Relaxed structures from a DFT study of interstitial Mg at the perfect basal screw dislocation in AlN (P63mc)

They can include metastable forms and reference structures, such as a clean host or a free molecule. Learned potentials proposed many of the starting structures, and made any amorphous part.

The defect in the perfect supercell (Al288MgN288, charge -2), relaxed in r2SCAN:
577
Lattice="16.144 -14.9349 0 16.144 14.9349 0 0 0 12.4276" pbc="T T T"
Al 14.365 -12.444 0.008
N 14.344 -10.534 0.017
N 19.833 -10.444 0.027
Al 17.927 -10.156 0.047
Al 12.548 -9.965 0.003
N 12.537 -8.062 0.003
N 17.935 -8.111 0.02
N 23.334 -8.046 0.001
Al 8.962 -7.485 -0.001
Al 14.327 -7.451 -0.001
Al 19.719 -7.522 0.019
N 14.333 -5.558 0.001
N 19.731 -5.594 0.01
N 25.123 -5.575 -0.001
Al 12.542 -4.983 0.002
Al 17.935 -5.015 0.012
Al 23.328 -4.991 0.003
N 12.546 -3.086 0.001
N 17.936 -3.104 0.005
N 23.322 -3.091 0.001
Al 14.344 -2.514 0.003
Al 19.729 -2.518 0.004
N 8.953 -0.597 0
N 14.345 -0.611 0.001
N 19.729 -0.615 0.001
Al 7.133 -0.002 0.011
Al 12.55 -0.02 0.001
Al 17.936 -0.03 0.002
Al 23.321 -0.025 0
N 7.199 1.909 0.011
N 12.561 1.88 0
N 23.319 1.875 -0.001
N 28.706 1.889 0.004
Al 8.98 2.481 0.001
Al 14.352 2.464 0
Al 25.115 2.465 0
N 8.99 4.384 0.002
N 25.112 4.363 0.001
Al 12.557 4.949 -0.001
Al 7.196 4.989 0.003
Al 14.344 7.416 -0.001
Al 8.981 7.46 0.001
Al 3.69 2.584 0.115
N 17.862 -12.213 0.192
Al 1.949 0.948 0.557
N 6.295 -5.625 1.546
N 9.855 -3.09 1.548
Al 6.242 -2.456 1.546
Al 27.806 -2.505 1.547
N 6.219 -0.562 1.547
N 27.808 -0.602 1.544
N 0.911 -0.527 1.463
Al 26.018 -0.019 1.55
Al 31.417 0.005 1.518
Al 4.251 0.114 1.46
N 17.043 4.354 1.545
Al 20.627 4.946 1.547
N 20.628 6.842 1.541
Al 22.429 7.425 1.548
Al 17.043 7.465 1.54
N 17.045 9.375 1.525
Al 15.217 9.932 1.542
N 15.096 11.777 1.537
N 15.229 -12.994 1.591
N 11.651 -10.556 1.56
Al 15.167 -9.867 1.592
Al 20.675 -9.933 1.595
N 9.856 -8.074 1.554
N 15.193 -7.991 1.567
N 20.65 -8.029 1.588
Al 11.646 -7.474 1.558
Al 17.038 -7.522 1.562
Al 22.439 -7.471 1.565
N 11.649 -5.575 1.556
N 17.034 -5.591 1.563
N 22.435 -5.569 1.558
Al 9.853 -4.987 1.552
Al 15.243 -5.003 1.56
Al 20.632 -5.003 1.556
Al 26.018 -4.988 1.554
N 4.513 -3.204 1.589
N 15.242 -3.097 1.557
N 20.63 -3.097 1.555
N 26.006 -3.09 1.553
Al 11.644 -2.498 1.552
Al 17.037 -2.518 1.557
Al 22.423 -2.512 1.555
N 11.651 -0.6 1.553
N 17.038 -0.616 1.554
N 22.422 -0.61 1.553
Al 9.849 -0.01 1.552
Al 15.243 -0.027 1.553
Al 20.628 -0.03 1.554
N 9.876 1.891 1.558
N 15.249 1.872 1.552
N 20.627 1.87 1.551
N 26.009 1.881 1.553
Al 6.371 2.541 1.597
Al 11.664 2.469 1.555
Al 17.041 2.458 1.55
Al 22.422 2.459 1.552
Al 27.805 2.475 1.554
N 6.348 4.446 1.576
N 11.668 4.367 1.555
N 22.42 4.357 1.552
Al 9.876 4.967 1.558
Al 15.253 4.951 1.552
Al 26.003 4.961 1.554
N 15.255 6.847 1.55
N 9.873 6.868 1.558
Al 11.667 7.45 1.552
N 11.663 9.348 1.552
Al 20.644 9.873 1.573
Mg 17.01 12.357 1.589
N 16.944 -10.296 1.721
N 4.631 2.065 1.666
Al 16.906 -12.133 1.775
Al 1.851 0.037 3.022
Al 14.315 -12.441 3.137
N 14.31 -10.533 3.141
N 19.726 -10.484 3.146
Al 12.528 -9.958 3.125
N 12.535 -8.057 3.117
N 23.339 -8.042 3.128
Al 8.959 -7.482 3.107
Al 19.749 -7.452 3.133
Al 14.325 -7.446 3.13
N 8.963 -5.584 3.105
N 14.334 -5.554 3.124
N 19.739 -5.555 3.121
N 25.122 -5.573 3.109
Al 7.167 -4.986 3.095
Al 12.541 -4.982 3.111
Al 17.933 -5.006 3.113
Al 23.326 -4.99 3.112
N 7.171 -3.087 3.092
N 12.545 -3.085 3.106
N 17.934 -3.098 3.111
N 23.321 -3.089 3.11
N 28.677 -3.091 3.115
Al 3.605 -2.511 3.108
Al 8.954 -2.492 3.1
Al 14.342 -2.509 3.107
Al 19.729 -2.519 3.109
Al 25.116 -2.505 3.107
N 3.613 -0.625 3.129
N 8.957 -0.596 3.103
N 14.345 -0.609 3.106
N 19.73 -0.616 3.106
N 25.115 -0.605 3.104
N 30.501 -0.589 3.083
Al 7.14 0.004 3.082
Al 12.549 -0.019 3.107
Al 17.936 -0.031 3.106
Al 23.322 -0.024 3.105
Al 28.709 -0.014 3.099
N 7.227 1.904 3.144
N 12.561 1.88 3.109
N 17.938 1.868 3.103
N 23.319 1.875 3.105
N 28.679 1.889 3.117
Al 3.6 2.541 3.134
Al 8.996 2.482 3.125
Al 14.352 2.462 3.105
Al 19.731 2.459 3.104
Al 25.113 2.467 3.106
N 8.996 4.386 3.12
N 14.355 4.36 3.102
N 19.73 4.357 3.101
N 25.109 4.366 3.108
Al 17.935 4.948 3.098
Al 23.317 4.948 3.106
Al 7.207 4.994 3.133
Al 12.562 4.956 3.107
N 17.933 6.842 3.09
N 23.317 6.842 3.106
N 12.56 6.852 3.105
Al 14.354 7.44 3.106
Al 19.731 7.418 3.105
Al 8.984 7.464 3.114
N 14.346 9.325 3.109
N 19.739 9.292 3.111
Al 12.564 9.946 3.104
Al 17.957 9.936 3.113
Al 14.338 12.434 3.085
N 17.912 -12.942 3.156
Al 17.945 -9.862 3.203
N 17.951 -7.983 3.161
N 18.021 11.777 3.202
N 0.917 -0.574 4.609
Al 4.488 -0.006 4.647
Al 31.414 -0.004 4.635
Al 17.04 7.434 4.649
N 17.035 9.317 4.646
Al 15.256 9.944 4.643
Al 20.63 9.936 4.649
N 15.254 11.845 4.641
Al 17.07 12.448 4.633
N 15.237 -13.026 4.677
Al 17.033 -12.422 4.72
N 11.641 -10.558 4.675
N 17.027 -10.514 4.719
Al 15.235 -9.947 4.684
Al 20.639 -9.945 4.692
N 9.855 -8.073 4.661
N 15.236 -8.043 4.673
N 20.643 -8.043 4.689
Al 11.644 -7.474 4.669
Al 22.433 -7.467 4.677
Al 17.032 -7.446 4.694
N 6.283 -5.598 4.651
N 11.648 -5.575 4.665
N 17.029 -5.552 4.682
N 22.428 -5.567 4.669
Al 9.854 -4.987 4.658
Al 15.236 -4.979 4.674
Al 20.632 -4.985 4.672
Al 26.017 -4.989 4.662
N 4.517 -3.112 4.665
N 9.86 -3.089 4.654
N 15.24 -3.083 4.666
N 20.63 -3.086 4.668
N 26.006 -3.09 4.664
Al 6.283 -2.493 4.652
Al 11.649 -2.5 4.66
Al 17.038 -2.513 4.663
Al 22.424 -2.507 4.662
Al 27.801 -2.499 4.66
N 6.288 -0.592 4.661
N 11.654 -0.603 4.66
N 17.038 -0.612 4.661
N 22.422 -0.608 4.659
N 27.803 -0.6 4.655
Al 9.854 -0.012 4.656
Al 15.243 -0.027 4.659
Al 20.628 -0.029 4.658
Al 26.013 -0.017 4.658
N 4.485 1.907 4.691
N 9.883 1.887 4.676
N 15.248 1.871 4.658
N 20.628 1.869 4.656
N 26.001 1.882 4.664
Al 6.28 2.486 4.666
Al 11.668 2.47 4.666
Al 17.041 2.455 4.656
Al 22.422 2.459 4.659
Al 27.793 2.476 4.67
N 6.289 4.394 4.673
N 11.672 4.369 4.663
N 17.042 4.351 4.651
N 22.421 4.354 4.658
Al 15.25 4.946 4.656
Al 20.629 4.941 4.657
Al 9.881 4.968 4.67
Al 25.998 4.962 4.665
N 15.249 6.837 4.655
N 20.632 6.831 4.655
N 9.878 6.868 4.667
Al 22.419 7.442 4.653
Al 11.669 7.453 4.659
N 11.662 9.35 4.656
N 17.941 -13.032 6.241
Al 14.347 -12.453 6.232
N 14.338 -10.548 6.234
N 19.735 -10.541 6.24
Al 12.548 -9.967 6.224
N 12.546 -8.065 6.219
N 23.33 -8.063 6.227
N 17.939 -8.045 6.239
Al 8.961 -7.483 6.213
Al 14.341 -7.474 6.23
Al 19.734 -7.469 6.234
N 8.966 -5.586 6.212
N 14.339 -5.573 6.225
N 19.731 -5.567 6.226
N 25.115 -5.58 6.213
Al 7.172 -4.992 6.203
Al 12.546 -4.989 6.218
Al 17.935 -4.984 6.229
Al 23.324 -4.989 6.22
N 7.186 -3.096 6.205
N 12.551 -3.089 6.214
N 17.936 -3.085 6.222
N 23.318 -3.09 6.217
N 28.703 -3.093 6.207
Al 3.592 -2.504 6.19
Al 8.967 -2.498 6.21
Al 14.343 -2.503 6.218
Al 19.731 -2.507 6.219
Al 25.111 -2.504 6.213
N 3.596 -0.601 6.208
N 8.97 -0.599 6.215
N 14.346 -0.606 6.216
N 19.73 -0.608 6.215
N 25.11 -0.605 6.21
N 30.499 -0.599 6.192
Al 1.802 -0.003 6.178
Al 7.17 -0.005 6.212
Al 12.551 -0.019 6.213
Al 17.934 -0.03 6.215
Al 23.319 -0.023 6.213
Al 28.709 -0.013 6.207
N 7.177 1.897 6.228
N 12.562 1.877 6.218
N 17.937 1.868 6.211
N 23.316 1.874 6.213
N 28.694 1.89 6.22
Al 3.59 2.483 6.243
Al 8.968 2.477 6.22
Al 14.352 2.458 6.212
Al 19.731 2.451 6.21
Al 25.109 2.469 6.216
N 19.732 4.344 6.207
N 8.977 4.379 6.219
N 14.354 4.353 6.208
N 25.105 4.367 6.217
Al 17.941 4.936 6.203
Al 7.181 4.968 6.227
Al 12.565 4.957 6.214
Al 23.314 4.952 6.211
N 17.943 6.825 6.195
N 23.316 6.849 6.207
N 12.563 6.854 6.211
Al 14.355 7.445 6.202
Al 19.731 7.433 6.2
Al 8.977 7.455 6.218
N 14.35 9.342 6.196
N 19.729 9.327 6.197
Al 12.563 9.943 6.205
Al 17.935 9.939 6.185
N 17.94 11.834 6.193
Al 14.362 12.435 6.194
Al 17.939 -9.95 6.254
N 4.5 -3.115 7.733
N 0.905 -0.597 7.712
N 20.634 6.825 7.746
Al 17.036 7.412 7.738
N 17.028 9.293 7.718
Al 15.25 9.927 7.748
Al 20.633 9.926 7.741
Al 17.051 12.438 7.728
N 15.245 -13.046 7.778
Al 17.045 -12.455 7.798
N 11.648 -10.559 7.774
N 17.038 -10.548 7.784
Al 15.246 -9.969 7.788
Al 20.63 -9.966 7.794
N 9.859 -8.076 7.766
N 15.241 -8.062 7.78
N 20.635 -8.06 7.782
Al 11.651 -7.48 7.772
Al 17.037 -7.47 7.789
Al 22.427 -7.479 7.777
N 6.283 -5.6 7.756
N 11.653 -5.58 7.77
N 17.032 -5.569 7.779
N 22.425 -5.576 7.772
Al 9.859 -4.991 7.765
Al 15.239 -4.989 7.776
Al 20.63 -4.989 7.777
Al 26.014 -4.993 7.764
N 9.868 -3.093 7.762
N 15.241 -3.089 7.771
N 20.629 -3.089 7.772
N 26.006 -3.093 7.762
Al 6.28 -2.504 7.755
Al 11.655 -2.502 7.768
Al 17.037 -2.51 7.776
Al 22.422 -2.506 7.769
Al 27.801 -2.501 7.754
N 6.279 -0.603 7.763
N 11.659 -0.604 7.768
N 17.038 -0.61 7.771
N 22.421 -0.608 7.767
N 27.794 -0.602 7.754
Al 4.472 -0.022 7.773
Al 9.863 -0.012 7.766
Al 15.243 -0.025 7.77
Al 20.627 -0.027 7.77
Al 26.009 -0.016 7.762
Al 31.399 -0.02 7.756
N 4.481 1.887 7.802
N 9.869 1.887 7.772
N 15.249 1.873 7.768
N 20.628 1.871 7.767
N 26.006 1.883 7.768
Al 6.272 2.477 7.783
Al 11.66 2.468 7.767
Al 17.042 2.455 7.765
Al 22.422 2.458 7.766
Al 27.803 2.476 7.773
N 6.283 4.383 7.778
N 11.666 4.367 7.764
N 17.043 4.351 7.76
N 22.422 4.353 7.764
Al 15.248 4.938 7.758
Al 20.63 4.935 7.756
Al 9.873 4.963 7.77
Al 26.003 4.96 7.769
N 15.244 6.828 7.75
N 9.873 6.862 7.769
Al 11.665 7.448 7.762
Al 22.421 7.438 7.758
N 11.658 9.345 7.754
N 15.248 11.829 7.754
Al 17.962 9.842 9.245
N 17.98 11.697 9.184
N 17.931 -13.051 9.344
Al 14.36 -12.466 9.34
N 14.333 -10.558 9.332
N 19.736 -10.55 9.347
Al 12.55 -9.972 9.326
Al 17.935 -9.952 9.336
N 12.546 -8.068 9.325
N 23.33 -8.063 9.326
N 17.945 -8.047 9.327
Al 8.963 -7.487 9.318
Al 14.342 -7.474 9.331
Al 19.734 -7.469 9.332
N 8.97 -5.59 9.316
N 14.34 -5.573 9.325
N 19.732 -5.569 9.326
N 25.117 -5.581 9.318
Al 7.176 -4.999 9.312
Al 12.547 -4.99 9.325
Al 17.933 -5.002 9.337
Al 23.324 -4.99 9.323
N 7.191 -3.102 9.302
N 12.549 -3.09 9.323
N 17.934 -3.097 9.328
N 23.318 -3.091 9.32
N 28.679 -3.104 9.301
Al 3.594 -2.557 9.29
Al 8.968 -2.499 9.314
Al 14.344 -2.508 9.326
Al 19.729 -2.516 9.328
Al 25.112 -2.505 9.316
N 3.575 -0.646 9.311
N 8.972 -0.601 9.316
N 14.346 -0.609 9.324
N 19.729 -0.614 9.323
N 25.111 -0.605 9.317
N 30.458 -0.608 9.291
Al 1.773 -0.033 9.327
Al 7.17 -0.008 9.318
Al 12.55 -0.02 9.323
Al 17.936 -0.029 9.324
Al 23.32 -0.024 9.321
Al 28.694 -0.011 9.31
N 7.18 1.895 9.33
N 12.559 1.879 9.32
N 17.938 1.871 9.32
N 23.319 1.875 9.321
N 28.696 1.89 9.324
Al 8.969 2.476 9.325
Al 14.351 2.461 9.32
Al 19.731 2.458 9.32
Al 25.114 2.467 9.323
N 8.981 4.378 9.322
N 14.353 4.358 9.317
N 19.732 4.357 9.316
N 25.11 4.365 9.322
Al 12.558 4.949 9.318
Al 17.935 4.94 9.314
Al 23.318 4.945 9.315
Al 7.185 4.968 9.328
N 12.553 6.843 9.315
N 17.933 6.836 9.306
N 23.319 6.839 9.309
Al 14.346 7.418 9.298
Al 19.739 7.395 9.297
Al 8.976 7.454 9.322
N 14.333 9.302 9.281
N 19.748 9.268 9.279
Al 12.554 9.934 9.306
Al 14.331 12.428 9.299
Al 3.581 2.473 9.371
N 16.866 13.941 10.538
Al 16.928 12.123 10.643
N 17.002 -10.503 10.825
N 4.555 -3.233 10.766
Al 6.281 -2.499 10.849
Al 31.424 -0.061 10.849
N 17.031 9.343 10.837
Al 20.657 9.85 10.816
N 15.134 11.708 10.846
N 15.255 -13.072 10.889
Al 17.059 -12.463 10.935
N 11.652 -10.56 10.88
Al 15.242 -9.948 10.877
Al 20.654 -9.934 10.885
N 9.856 -8.076 10.873
N 15.226 -8.045 10.886
N 20.645 -8.036 10.873
Al 11.647 -7.479 10.876
Al 17.047 -7.517 10.907
Al 22.432 -7.467 10.879
N 6.308 -5.634 10.864
N 11.649 -5.579 10.876
N 17.036 -5.593 10.886
N 22.43 -5.568 10.877
Al 9.854 -4.99 10.873
Al 15.246 -4.999 10.879
Al 20.627 -5.005 10.888
Al 26.016 -4.992 10.87
N 9.857 -3.091 10.874
N 15.244 -3.095 10.877
N 20.628 -3.099 10.88
N 26.001 -3.094 10.866
Al 11.647 -2.501 10.876
Al 17.038 -2.516 10.882
Al 22.422 -2.512 10.877
Al 27.795 -2.505 10.858
N 6.286 -0.597 10.851
N 11.652 -0.603 10.875
N 17.038 -0.614 10.877
N 22.421 -0.611 10.874
N 27.798 -0.604 10.865
Al 4.448 -0.041 10.891
Al 9.851 -0.014 10.878
Al 15.244 -0.027 10.877
Al 20.627 -0.029 10.876
Al 26.012 -0.018 10.872
N 4.486 1.892 10.93
N 9.873 1.886 10.874
N 15.248 1.873 10.874
N 20.628 1.871 10.873
N 26.01 1.881 10.875
Al 6.28 2.481 10.894
Al 11.661 2.466 10.874
Al 17.041 2.458 10.874
Al 22.422 2.459 10.873
Al 27.808 2.473 10.879
N 6.302 4.39 10.879
N 11.667 4.364 10.872
N 17.042 4.356 10.87
N 22.421 4.356 10.871
Al 15.249 4.947 10.868
Al 20.629 4.943 10.872
Al 9.875 4.964 10.875
Al 26.005 4.959 10.876
N 15.246 6.845 10.862
N 20.631 6.838 10.868
N 9.873 6.864 10.874
Al 11.665 7.445 10.87
Al 17.04 7.436 10.859
Al 22.435 7.418 10.869
N 11.661 9.342 10.863
Al 15.19 9.848 10.858
Al 1.858 -1.007 12.008
N 17.987 11.883 12.226
N 3.772 -0.965 12.335
N 8.964 -5.586 12.426
Al 7.166 -4.995 12.423
N 7.158 -3.095 12.421
N 28.662 -3.102 12.408
Al 3.745 -2.759 12.379
Al 8.946 -2.495 12.426
Al 25.116 -2.506 12.425
N 25.113 -0.606 12.425
N 30.498 -0.618 12.403
Al 28.716 -0.017 12.414
N 17.938 1.869 12.426
Al 19.73 2.458 12.426
N 14.355 4.364 12.425
N 19.729 4.356 12.423
Al 23.32 4.943 12.426
Al 17.936 4.952 12.423
N 12.551 6.842 12.425
N 23.323 6.833 12.424
N 17.935 6.852 12.415
Al 19.729 7.439 12.417
N 14.328 9.291 12.424
N 19.734 9.345 12.406
Al 12.553 9.938 12.421
Al 17.936 9.961 12.386
Al 14.327 12.403 12.415
